DFT results

[r2SCAN+rVV10] α-cristobalite SiO2(101) surface with 4.9 single silanol groups per nm², band of the bend of OH bonded to Si (mixed with the Si-O stretch of OH bonded to Si; the higher in wavenumber of 2 such; 4 modes per cell) at the reacting site after the step Hf-O-H* + HfCl4 → Hf-O-HfCl3* + HCl (earlier: HfCl4 binds at O-H and loses Cl as HCl, then H2O replaces the grafted group's Cl with OH, releasing HCl (three times)), 1.6 nm² supercell (remark: the product may have lower forms): fraction of the band's vibrational character from the assigned motion = 67 %